Task: estimate the LDA+SOC result for Pt5Ag [P4/mmm] (remark: doubtful: it includes the strain energy of another functional's geometry).
Answer: formation energy 0.0 eV/atom

Task: estimate the PBEsol result for NbMnRuIr [F-43m].
Answer: elastic constant C12 207.1 GPa, elastic constant C44 132.3 GPa, largest spin moment on one atom 3.689 μB, Poisson's ratio (Hill average) 0.329, longitudinal speed of sound in a polycrystal 5.457 km/s and transverse speed of sound in a polycrystal 2.757 km/s

Q: What does r2SCAN give for Ti4TaAg3 [P4/mmm] (remark: without LO-TO splitting)?
A: The highest zone-center phonon is 238 cm-1.

Q: What does PBEsol give for Rh3Zn2Sb [P-3m1]?
A: The volume is 14 Å³/atom.